Simulation summary

Q: What does DFT (r2SCAN) give for the recoil ejection of AlCl from the surface of (111) surface of aluminum, initially bare, with 7.3 chlorine atoms added per square nanometer (kick along the outward normal to the group fragment of 1 Al and 1 Cl as a whole with ligands that it shared with its neighbours, which has 8 Al-Al and 1 Cl-Al bonds to the surface and whose Al lies 5.72 Å below the highest atom, 0.83 nm² cell at 0 K)?
A: The ⟨d(Al-Al)⟩ to the surface before the kick is 2.83 Å, the Cl–Al internuclear separation for the bond holding it to the surface before the recoil is applied is 2.35 Å, the Al-Cl bond distance internal to the group, pre-kick is 2.36 Å, the Q_Bader(group) before recoil is -0.47 e, the pre-kick Bader charge of the kicked Al is 0.41 e and the average QTAIM charge of the Al atoms directly bonded to it before the impulse is 0.10 e.